Simulation summary

We ran r²SCAN+rVV10 on Fdd2 Y3Ge5(010) on I4/mmm NbPd3(112), fit 3 and found that its work of separation is 2.76 J/m², its shortest distance across is 2.54 Å and its contact potential is -1.12 eV.
When tetragonal ThOS(001)/tetragonal BaTiO3(100), fit 2 is calculated with r²SCAN+rVV10, the work of separation is 0.840 J/m², the shortest distance across is 2.05 Å and the interface dipole is 0.322 eV.
When orthorhombic BaMgF4(010)/zircon-type CaCrO4(101) is calculated with r²SCAN+rVV10, the work of separation is 0.864 J/m², the shortest distance across is 2.21 Å and the interface dipole is 1.37 eV.
We ran r²SCAN+rVV10 on rhombohedral MgPdF6(21-3-2)/tetragonal MgF2(110) and found that its work of separation is 0.853 J/m², its shortest distance across is 1.91 Å and its interface dipole is -0.325 eV.
We ran r²SCAN+rVV10 on R32 Ni3S2(10-11) on P4/nmm AgLaOS(102) (remark: this method failed a lab check: work of separation) and found that its work of separation is 1.30 J/m².
When WC-type MoP(10-11)/hexagonal Ru(10-10) is calculated with r²SCAN+rVV10, the work of separation is 5.47 J/m², the shortest distance across is 2.25 Å and the contact potential is -0.454 eV.
When Fm-3m Rb2SnCl6(110) on Fd-3m Ge(110), fit 2 is calculated with r²SCAN+rVV10, the work of separation is 0.727 J/m², the shortest distance across is 2.27 Å and the interface dipole is 0.231 eV.
We ran r²SCAN+rVV10 on orthorhombic PtSi(100)/hexagonal NbN(10-10) and found that its work of separation is 1.99 J/m², its shortest distance across is 1.75 Å and its contact potential is -0.530 eV.